Simulation summary

Calculations on Na2PdO2 (Cmc21) with DFT-r2SCAN (remark: without LO-TO splitting) yield a highest-frequency Γ mode without LO–TO splitting of 544 1/cm.
With DFT-PBEsol, we obtain for WSiGe (P3212) a Voigt–Reuss–Hill shear modulus of 130.6 GPa, an isotropic Young's modulus in the Voigt–Reuss–Hill (VRH) scheme of 324.7 GPa, an elastic tensor component C11 of 381.9 GPa, an elastic tensor component C12 of 84.77 GPa, an elastic tensor component C13 of 143.2 GPa and an elastic tensor component C33 of 401.3 GPa.